DFT results

amorphous SiO2 with 4.1 OH per nm², band of the symmetric C-H stretch of CH3 bonded to N (one mode per cell) at the reacting site after the step (O)2Hf(NEtMe)2* + H2O → (O)2Hf(NEtMe)(OH)* + HNEtMe (earlier: Hf(NEtMe)4 binds at O-H and loses NEtMe as HNEtMe, then the grafted group loses NEtMe as HNEtMe to another O-H), 1.5 nm² cell by rev-vdW-DF2 (remark: such values missed their lab check in r2SCAN+rVV10; one small patch, and a learned potential made the glass; the product may have lower forms) → harmonic wavenumber 2882 cm⁻¹